| Crystal | Space group | System | Theory | Remark | ⁶⁹Ga isotropic hyperfine coupling [MHz] | Axial hyperfine coupling constant b of ⁶⁹Ga (with A∥ = a + 2b) [MHz] |
|---|---|---|---|---|---|---|
| wurtzite GaN | P63mc | Na on Ga's site, charge -1, spin 1/2, about Cs symmetry, nucleus: Ga with 4 N at 1.93 to 1.94 Å, 1.94 Å from the atom with the most spin, mean of 2 alike | DD-PBE0 on HSE06 geometries | the isotropic part lacks core polarization | -94.1 | 0.94 |